Computed values

beta-Si₃N₄ [P6₃/m], tantalum substitutional on silicon (Ta_Si), spin magnetic moments of 1 and 0 μB in charge states 0 and -1, respectively; r2SCAN (remark: the spin is unsure; a lower electronic state was found; such barriers missed their lab check, and real ones can be far lower); ΔE_b for electron capture, q = 0 (classical, from potential energy curves along the configuration coordinate): 0.05 eV; nonradiative electron capture barrier in the Marcus approximation, charge state 0 before capture: 0.01 eV; activation barrier for capture of a hole at charge -1, Marcus model: 1.54 eV
Si, arsenic–vacancy pair (E center) (As_Si–Va_Si), spin magnetic moments of 1 and 0 μB in charge states 0 and -1, respectively; HISS (remark: the spin is unsure; such barriers missed their lab check, and real ones can be far lower); ΔE_b for electron capture, q = 0 (classical, from potential energy curves along the configuration coordinate): 0.00 eV; nonradiative electron capture barrier in the Marcus approximation, charge state 0 before capture: 0.00 eV
monoclinic HfO₂ [P2₁/c], silver substitutional on hafnium (Ag_Hf), spin magnetic moments of 1 and 0 μB in charge states -2 and -3, respectively; DD-r²SCAN (remark: such barriers missed their lab check, and real ones can be far lower); ΔE_b for electron capture, q = -2 (classical, from potential energy curves along the configuration coordinate): 0.85 eV; nonradiative electron capture barrier in the Marcus approximation, charge state -2 before capture: 0.77 eV
quartz (SiO₂) [P3₂21], platinum interstitial (Ptᵢ), spin magnetic moments of 0 and 1 μB in charge states 0 and -1, respectively; HSE06 (remark: one charge is never the lowest (negative U); one vibration describes it poorly; such barriers missed their lab check, and real ones can be far lower); ΔE_b for electron capture, q = 0 (classical, from potential energy curves along the configuration coordinate): 0.09 eV
zinc-blende SiGe [F4̄3m], tantalum substitutional on silicon (Ta_Si), alloy with ordered site occupancy, spin-only moment 1 μ_B at charge state 0, 2 μ_B at charge state -1; DD-r²SCAN (remark: such barriers missed their lab check, and real ones can be far lower); ΔE_b for electron capture, q = 0 (classical, from potential energy curves along the configuration coordinate): 2.25 eV; nonradiative electron capture barrier in the Marcus approximation, charge state 0 before capture: 2.09 eV; activation barrier for capture of a hole at charge -1, Marcus model: 2.39 eV
baddeleyite (ZrO₂), rhenium substitutional on zirconium (Re_Zr), total magnetization (μB): 0 for q = -3, 1 for q = -4, metastable minimum for q = -3; DD-r²SCAN (remark: one charge is never the lowest (negative U); a lower electronic state was found; such barriers missed their lab check, and real ones can be far lower); ΔE_b for electron capture, q = -3 (classical, from potential energy curves along the configuration coordinate): 0.07 eV; nonradiative electron capture barrier in the Marcus approximation, charge state -3 before capture: 0.07 eV
zircon-type HfSiO₄, vacant hafnium site (Va_Hf), spin magnetic moments of 1 and 0 μB in charge states -3 and -4, respectively; HSE06 (remark: one charge is never the lowest (negative U); the carrier changes its orbital on the way; such barriers missed their lab check, and real ones can be far lower); ΔE_b for electron capture, q = -3 (classical, from potential energy curves along the configuration coordinate): 2.47 eV; activation barrier for capture of a hole at charge -4, Marcus model: 0.11 eV
Si₂N₂O [Cmc2₁], hydrogen interstitial (Hᵢ), spin magnetic moments of 1 and 0 μB in charge states 0 and -1, respectively; HISS (remark: one charge is never the lowest (negative U); one vibration describes it poorly; such barriers missed their lab check, and real ones can be far lower); ΔE_b for electron capture, q = 0 (classical, from potential energy curves along the configuration coordinate): 1.03 eV; nonradiative electron capture barrier in the Marcus approximation, charge state 0 before capture: 0.11 eV; classical h⁺ capture barrier (CCD curve crossing, q_initial = -1): 0.72 eV; activation barrier for capture of a hole at charge -1, Marcus model: 0.18 eV
4H-SiC, gold substitutional on silicon (Au_Si), hexagonal Si site, spin moment 1 μB in charge state -2 and 0 μB in charge state -3; r2SCAN (remark: such barriers missed their lab check, and real ones can be far lower); ΔE_b for electron capture, q = -2 (classical, from potential energy curves along the configuration coordinate): 0.00 eV; nonradiative electron capture barrier in the Marcus approximation, charge state -2 before capture: 0.00 eV
GaN, gold interstitial (Auᵢ), total magnetization (μB): 0 for q = +1, 1 for q = 0, metastable minimum for q = +1; DD-r²SCAN (remark: one vibration describes it poorly; such barriers missed their lab check, and real ones can be far lower); ΔE_b for electron capture, q = +1 (classical, from potential energy curves along the configuration coordinate): 0.09 eV
sapphire (Al₂O₃), phosphorus substitutional on aluminum (P_Al), spin magnetic moments of 0 and 1 μB in charge states 0 and -1, respectively; HISS (remark: from an extrapolated curve; such barriers missed their lab check, and real ones can be far lower); ΔE_b for electron capture, q = 0 (classical, from potential energy curves along the configuration coordinate): 0.18 eV; nonradiative electron capture barrier in the Marcus approximation, charge state 0 before capture: 0.05 eV
HfZrO4 [Pc], vacancy of Zr, net spin 0 μB at charge 0 and 1 μB at charge -1; DD-r²SCAN (remark: the same atoms are lower as another defect; a lower electronic state was found; one vibration describes it poorly; the carrier changes its orbital on the way; from an extrapolated curve; such barriers missed their lab check, and real ones can be far lower); ΔE_b for electron capture, q = 0 (classical, from potential energy curves along the configuration coordinate): 0.00 eV
InGaZnO4 [P2/m], Al on Ga's site next to a vacancy of O, with its cations ordered, on the O site with 1 Ga + 3 In neighbours at a mean 2.15 Å, net spin 0 μB at charge +2 and 1 μB at charge +1; r2SCAN (remark: one charge is never the lowest (negative U); the pair isn't bound at some charges; one charge would lose its carrier to a band; such barriers missed their lab check, and real ones can be far lower); classical h⁺ capture barrier (CCD curve crossing, q_initial = +1): 0.26 eV
ZnO, nitrogen interstitial (Nᵢ), spin magnetic moments of 2 and 1 μB in charge states +1 and 0, respectively; DD-r²SCAN (remark: from an extrapolated curve; such barriers missed their lab check, and real ones can be far lower); ΔE_b for electron capture, q = +1 (classical, from potential energy curves along the configuration coordinate): 0.03 eV; nonradiative electron capture barrier in the Marcus approximation, charge state +1 before capture: 0.02 eV; activation barrier for capture of a hole at charge 0, Marcus model: 0.31 eV
bixbyite In₂O₃ [Ia3̄], vacant indium site (Va_In), In site, CN = 6 (O), d_avg = 2.19 Å, M = 2 μB (q = +1), 1 μB (q = 0); r2SCAN (remark: the same atoms are lower as another defect; such barriers missed their lab check, and real ones can be far lower); ΔE_b for electron capture, q = +1 (classical, from potential energy curves along the configuration coordinate): 0.48 eV; nonradiative electron capture barrier in the Marcus approximation, charge state +1 before capture: 0.58 eV